Simulation summary

| crystal | case | theory | remark | result |
|---|---|---|---|---|
| Si | substitutional Pt dopant, charge 0, atom: Si with 1 Pt at 2.34 Å and 3 Si at 2.34 to 2.39 Å, 2.3 Å from the defect | r²SCAN ΔSCF | such values missed their lab check; the ground state's spin is unsure; one k-point can split like atoms by about 0.3 eV; the frozen core may make Si's shifts 10 to 20% too large | Si 2p binding energy shift with respect to the pristine bulk 0.12 eV; Si 2p initial-state CLS vs. defect-free bulk 0.33 eV; core-hole screening component of the silicon 2p XPS chemical shift vs. the defect-free crystal -0.21 eV |
| N-incorporated SiO₂ on 4H-SiC(112̄0) | Si atom (bonded to 1 O at 1.63 Å, 1 N at 1.76 Å and 2 C at 1.86 to 1.89 Å; 1.9 Å from the defect's centre; 0.7 Å into the 4H-SiC from the interface) at a C dangling bond (backed by three Si) (charge 0; spin moment 1 μB; 0.8 Å into the 4H-SiC from the interface) in a stack | HSE06 ΔSCF | atoms' shifts narrowly missed their lab check; one small model of the interface; the mean of any spin-split line; the frozen core made Si's shifts 12% too large in test molecules | Si 2p CLS vs. the mean BE inside defect-free 4H-SiC 1.01 eV |
| model structure 2 for the SiO₂-on-Si(110) system | Si atom (bonded to 1 O at 1.67 Å and 3 Si at 2.34 to 2.43 Å; 3.1 Å into the Si from the interface) in a stack | r²SCAN ΔSCF on HSE06 geometries | atoms' shifts narrowly missed their lab check; one small model of the interface; the frozen core made Si's shifts 12% too large in test molecules | Si 2p core-level shift with respect to the mean binding energy in the silicon interior 1.01 eV |